Simulation summary

With PET-MAD-S 1.6 (machine-learned potential), we obtain for cubic ordered Sn$_{0.125}$Si$_{0.875}$ (P-43m, cubic) a bulk modulus B$_{0}$ of 79 GPa.
Calculations on L12 Cu3Al (Pm-3m) with DFT-PBEsol yield a bulk modulus B$_{0}$ of 153 GPa.
With PET-OMat-S (machine-learned potential), we obtain for orthorhombic ordered Hf$_{0.5}$Zr$_{0.5}$Si$_{2}$ (F222, orthorhombic) a bulk modulus B$_{0}$ of 123 GPa.
With PET-OMat-S (machine-learned potential), we obtain for B2 ruthenium aluminide (Pm-3m, cubic) (at the lattice parameters of RuSi) a bulk modulus B$_{0}$ of 263 GPa. In experiments on unstrained RuAl (Pm-3m), the bulk modulus is 208 GPa.